Computed values

## amorphous phase of In-Ga-Zn-O with 1:1:4 cation stoichiometry, Zn atom (bonded to 4 O; 3.28 Å from the defect) at interstitial H (charge +1; as a hydroxyl; nearest metals Zn at 2.4 Å, Ga at 2.5 Å, Zn at 2.7 Å, Zn at 2.7 Å and Zn at 2.7 Å)
HSE06 on r2SCAN geometries results
remark: such values missed their lab check; a learned potential made the glass; includes a lasting rearrangement of the glass
⁶⁷Zn quadrupolar coupling constant C_Q: -19.2 MHz

## gas-phase ion-pair formation e⁻ + SiF3(dmae) → SiF3⁻ + dmae⁺ (rearranged) + e⁻, dmae: 2-dimethylaminoethoxo
r2SCAN-D4//ωB97X-D3(BJ) results
remark: not checked against measurements
minimum energy thermochemically required for the reaction at 0 K: 8.15 eV

## surface reaction CH$_{3}$CH(CH$_{3}$)CH(CH$_{3}$)CH$_{3}$_ads → CH$_{3}$CH(CH$_{3}$)C(CH$_{3}$)CH$_{3}$_ads + H_ads on single-crystal Ru(10-15)
rev-vdW-DF2 results
remark: this method missed its lab check
E$_{a}$ from the adsorbed reactant: 0.42 eV
energy of the activated complex relative to the reactant in the gas phase: -0.48 eV

## gaseous TiF3⁻, singlet, anion of: titanium trifluoride
r2SCAN-D4//ωB97X-D3(BJ) results
S–T gap E$_{triplet}$ − E$_{singlet}$ (without ZPVE): 0.12 eV

## isolated neutral Zn–Kr atom pair, lowest electronic state found, relative to the separate atoms
scalar-relativistic ωB97M-V results
remark: not checked against measurements
two-body interaction energy at 0.25 Å separation: 10950.0 eV
two-body interaction energy at 0.3 Å separation: 7146.8 eV
two-body interaction energy at 0.35 Å separation: 4740.4 eV
two-body interaction energy at 0.4 Å separation: 3298.2 eV
two-body interaction energy at 0.45 Å separation: 2371.2 eV
two-body interaction energy at 0.5 Å separation: 1727.4 eV

## the aqueous cleavage of the Sn-O bond of Sn(OH)3-OGa(OH)2(H2O) (a cluster model of an oxide of In, Ga, Zn or Sn, such as IGZO or ITO) by HF with H3O⁺, 3 further explicit waters, etchant at 1 mol/L, its parts already together, a path on which the metal first binds the new group
LC-ωPBE-D3(BJ)/SMD//B3LYP-D4 results
remark: this method missed its lab check; in ωB97M-V/SMD it lies below a neighboring minimum, so is no barrier from that side; includes the metal's uptake of water; the metal may hold too few waters; forms with a further bridge, which can be much lower, were left out
G(TS2, 2 H transfers) − G(separated reactants) at 25 °C: -64.3 kJ/mol

## dissociation of MoO$_{2}$(NH$_{2}$)⁻ into MoO(NH$_{2}$)⁻ and O in the gas phase
ωB97M-V//ωB97X-D3(BJ) results
remark: not checked against measurements
dissociation energy at 0 K: 7.20 eV

## CO adsorbed on Ni/Si-terminated NiSi(111), 1.16 nm² cell
rev-vdW-DF2 results
remark: not checked against measurements
ΔE$_{ads}$ per adsorbate (mean, 0.9 nm^-2, negative = exothermic): -1.07 eV
ΔE$_{ads}$ per adsorbate (mean, 3.5 nm^-2, negative = exothermic): -1.21 eV
ΔE$_{ads}$ per adsorbate (mean, 5.2 nm^-2, negative = exothermic): -1.23 eV
ΔE$_{ads}$ per adsorbate (mean, 6.9 nm^-2, negative = exothermic): -1.08 eV
ΔE$_{ads}$ per adsorbate (mean, 8.6 nm^-2, negative = exothermic): -0.97 eV
ΔE$_{ads}$ per adsorbate (mean, 10.4 nm^-2, negative = exothermic): -0.86 eV

## amorphous LiAl, melt-quenched
r2SCAN on PBEsol geometries results
remark: a learned potential made the glass
approximate Li contribution to the projected density of states at the Fermi level: 36 %
approximate Al contribution to the projected density of states at the Fermi level: 64 %

## amorphous InGaZnO$_{4}$ cooled from the melt at 270 K/ps, O atom (neighbours Ga at 1.86 Å (which has 4 O), Zn at 2.05 Å (5 O), Ga at 2.06 Å (3 O), In at 2.36 Å (5 O); 2.63 Å from the defect) at an O vacancy (charge 0; the missing O was bonded to 2 In, 1 Ga and 1 Zn; nearest metals Ga at 1.5 Å, Zn at 2.2 Å, In at 2.3 Å, In at 2.8 Å and Ga at 3.3 Å)
r²SCAN results
remark: such values missed their lab check; a learned potential made the glass
¹⁷O quadrupole coupling constant (C_Q): 2.72 MHz
EFG asymmetry parameter η: 0.67

## LuNiC$_{2}$ (space group Amm2, no. 38), r2SCAN structure, axes a < b < c
LAK + Boltzmann transport with a constant mean free path results
remark: not checked against measurements; the lattice has imaginary phonons at 295 K in one or more functionals
orbital magnetoresistance with the field perpendicular to the current (three-axis average, field × mean free path = 100 T nm): 0.44 %
orbital magnetoresistance with the field perpendicular to the current (three-axis average, field × mean free path = 1000 T nm): 19 %
orbital LMR at B × MFP = 100 T nm (mean of three axes): 0.18 %
orbital LMR at B × MFP = 1000 T nm (mean of three axes): 10 %

## Si–F bond breaking by HF-assisted water attack on the Si(OSiH$_{3}$)$_{2}$(OH)–F cluster model of fluorinated SiO$_{2}$ in aqueous media, 3 further explicit waters, etchant at 1 mol/L, associative path
ωB97M-V/C-PCM//B3LYP-D4 results
remark: this method missed its lab check
reactant-complex free energy at 25 °C, referenced to the free reactants: 29.7 kJ/mol
first transition-state free energy referenced to the reactants at infinite separation (silicon–oxygen bond formation, 25 °C): 55.4 kJ/mol
Gibbs energy change from the separated reactants to the first intermediate (adduct) at 25 °C: 44.1 kJ/mol
ΔG(IM2) relative to isolated reactants (adduct, T = 25 °C): 71.5 kJ/mol
ΔG‡ for Si-F cleavage with H transfer via TS3 measured from the separated reactants at 25 °C: 87.9 kJ/mol
ΔG$_{PC}$ relative to isolated reactants (T = 25 °C): 39.4 kJ/mol

## Si$_{2}$N$_{2}$O (space group Cmc2$_{1}$, no. 36), C at the N position (C$_\text{N}$), charge +1, C1 symmetry, atom: the defect's C, with 3 Si as neighbours
RPBE at r2SCAN's lattice results
Einstein wavenumber ν̃_E in the stiffest direction with the remaining atoms held fixed: 862 1/cm

## Al$_{2}$Lu (space group Fd-3m, no. 227), exchange of a host Al atom with a neighboring Al vacancy, 2.72 Å jump with fractional vector 0.25, 0, 0.25
PBEsol + a wind-force scattering model results
remark: the same calculation in r2SCAN missed its lab check; its sign is often wrong in transition metals
wind effective charge–resistivity product K for current along the hop direction (negative if the atom is pushed with the electrons): -179 μΩ cm

## monoclinic HfO$_{2}$, O–Zr defect pair (O$_\text{i}$–Zr$_\text{Hf}$), charge +2, atom: Hf with 8 O at 2.04 to 2.27 Å, 2.3 Å from the defect
HSE06 ΔSCF on r2SCAN geometries results
remark: such values missed their lab check, which had only other elements; the frozen core may make Hf's shifts 10 to 20% too large
ΔE$_{B}$(Hf 4f) relative to the perfect crystal: 0.80 eV

## 4H-SiC(0001), with one H on each top Si atom, O atom (in OH; bonded to H, and to Si of the surface; accepting an H bond from O) of reacted O2 (split into 2 × OH (with H from the slab, on Si)), coverage 1.02 per nm²
r2SCAN+rVV10 results
remark: other products may be lower
bond length d(O-H): 0.96 Å
O–Si bond length to the surface: 1.66 Å
H···A hydrogen-bond length (accepted from O): 2.14 Å
vertical distance above the highest heavy atom of the adsorbate-free surface: 1.6 Å